DFT results

| Compound | System | Method | Remark | Adsorption energy (negative if bound) [eV] |
|---|---|---|---|---|
| HNEt2 adsorbed on Si(100)-(2×1), with one OH and one H on each dimer, and every OH on the same side of the row | associative (non-dissociative) adsorption at 0.85 nm⁻² | rev-vdW-DF2//r2SCAN+rVV10 | not checked against measurements | -0.92 |